Computed values

| Formula | Space group | Method | Remark | Result |
|---|---|---|---|---|
| MnPS3 | C2/m | DFT-LDA | not the ground state | net moment 0.95 μB/atom |
| RbTiPBr2 | P-6m2 | PET-OMat-S (machine-learned potential) | - | volume 30.4 Å³/atom |